cubic Sr2MgSn (space group Fm-3m, cubic) / r2SCAN / ΔH_f: -0.45 eV atom⁻¹
tetragonal MgCd6ZnSe8 (space group I-4m2, tetragonal), V(Se)^0 defect (next to 3 Cd and 1 Mg), 32-atom cell, from the pure elements / PBEsol / formation enthalpy: 2.80 eV
monoclinic Sn4PtS3Se7 (space group Cm, monoclinic), two-dimensional structure, 2 layers / rVV10 (remark: doubtful) / E_vac − E_VBM: 6.14 eV
SrIrGe2 (space group C2/c) / HSE06 / DOS near E_F (about ±0.4 eV): 0.376 states/eV per atom